1. FeCoAl2 [I41/amd, tetragonal], Ni substitutional on Fe (NiFe), dopant: Ni, 12.5%: PBEsol density of electronic states g(E) within roughly 0.4 eV on either side of the Fermi level 0.744 states/eV per atom, DOS spin polarization near EF -18.80 %, total spin moment ms of the cell 1.729 Bohr magnetons, largest atomic spin magnetic moment 0.561 Bohr magnetons
2. Zr3In2Al [P4/mmm, tetragonal], neutral H in an interstitial position (H_i), simulation box of 24 atoms: AM05 density of electronic states g(E) within roughly 0.4 eV on either side of the Fermi level 0.672 states/eV per atom
3. Au2GeSb [R-3m]: PBEsol bulk elastic modulus 100 GPa
4. Ca3LaGe2 [Pmc21], (110) surface, 4.2 Å film: PBEsol electron work function 2.74 eV
5. Ta2WO6 [P42/mnm, tetragonal]: PBEsol average volume per atom 11.4 Å³/atom
6. Mg4WTe3O16 [C2, monoclinic]: r2SCAN average volume per atom 10.9 Å³/atom
7. CaPtCuGa2 [P4/nmm, tetragonal]: HSE06 density of electronic states g(E) within roughly 0.2 eV on either side of the Fermi level 0.310 states/eV per atom
8. Ti2W2N3 [I4/mmm, tetragonal]: optPBE-vdW density of electronic states g(E) within roughly 0.4 eV on either side of the Fermi level 0.373 states/eV per atom
9. NiGaF6 [R-3, rhombohedral]: HSE06 calculated energy band gap 1.94 eV
10. NaNiO2 [Pmmn], (100) surface, 5.6 Å film: HSE06 calculated energy band gap 1.60 eV
11. BaZn2Al5(010) [Immm, orthorhombic], d_slab = 11.0 Å: r²SCAN+SOC electron work function 4.00 eV
12. NaBa2Ta3O9 [P-3m1], neutral B interstitial, 30-atom cell: rev-vdW-DF2 density of electronic states g(E) within roughly 0.4 eV on either side of the Fermi level 0.191 states/eV per atom
13. PbSbO2I(100) [Cmcm, orthorhombic], d_slab = 5.7 Å: PBEsol EA 4.66 eV
14. IrRhZn4Si2(11-20) [P-6m2, hexagonal], d_slab = 8.1 Å: PBEsol (remark: doubtful: the cells may differ in a second way, such as a distortion that only some of them made, so their differences needn't come from the stated change) surface energy σ 1.61 J/m^2
15. Sc4InGaN2 [P-6m2, hexagonal]: PBEsol calculated energy band gap 0.00 eV
16. Ti2WSi2, film, in (101) orientation,, thickness: approx. 11 Å, indexing: ordered cell: LDA electron work function 4.19 eV
17. AgCu8In3 [P3m1], neutral Cu vacancy (site 2 of 4), 36-atom cell, from the pure elements: PET-OMAD-S (machine-learned potential) E_f 0.56 eV
18. Ba2MgPd4Sb3 [P-4m2], neutral B interstitial, 30-atom cell, from the pure elements: N12 (remark: doubtful: it includes the strain energy of another functional's geometry) E_f 2.28 eV
19. Ca2MnBr6, neutral Mn-on-Ca antisite (MnCa) in a sheet, simulation box of 27 atoms: LDA total spin moment ms of the cell 20 Bohr magnetons, largest atomic spin magnetic moment 4.802 Bohr magnetons
20. SrP2 [P21/c, monoclinic]: PBEsol heat of formation -0.83 eV/atom
21. Ga6TeSe2S3 [P3m1, trigonal], Cd substitutional on Ga (CdGa) (site 3 of 6), 1 out of 18: r²SCAN+D3(BJ) substitutional energy 0.89 eV
22. ZrAuGaSn [Pmmm], neutral Ga-on-Au antisite, 32-atom cell: optB86b-vdW density of electronic states g(E) within roughly 0.4 eV on either side of the Fermi level 0.438 states/eV per atom
23. ScZnSn [Pnma], (010) surface, 8.6 Å film: PBEsol surface energy σ 1.14 J/m^2
24. In5Ga3Se5S3 [Cm, monoclinic], Cd substitutional on In (CdIn) (site 3 of 5), dopant: Cd, 10%: r²SCAN+D3(BJ) unit-cell edge length a 32.92 Å, cell parameter along the b axis 3.875 Å, unit-cell edge length c 6.719 Å, average distance from the dopant site to its 4 nearest neighbors 2.589 Å, relative change in volume per atom -0.921 %